DFT results

SrAl2Sb2O7 (R32) / DFT (r2SCAN) / mean phonon frequency (Sr): 118 cm-1 / mean phonon frequency (Al): 483 cm-1 / mean phonon frequency (Sb): 167 cm-1 / mean phonon frequency (O): 448 cm-1